crystal	symmetry	system	method	result
Ti3Cu2O	P4132	(001) surface, 6.6 Å film	DFT-PBEsol	D(E) averaged from about 0.2 eV below to about 0.2 eV above EF 1.021 states/eV per atom
ScCoC2	-	(100) film, about 12 Å thick, with Ir for the outermost Co	DFT-r2SCAN	D(E) averaged from about 0.2 eV below to about 0.2 eV above EF 0.273 states/eV per atom
YSc2S3	P-3m1	-	DFT-PBEsol	C33 149.2 GPa; C44 89.71 GPa; Poisson's ratio (Hill) 0.279; polycrystalline P-wave velocity 6.574 km/s; speed of sound (shear waves, polycrystal) 3.638 km/s; Debye temperature from elastic wave velocities 459.4 K
Sr2AcYO4I2	#38	-	MACE-MPA-0+D3(BJ) (machine-learned potential)	bulk modulus K 40 GPa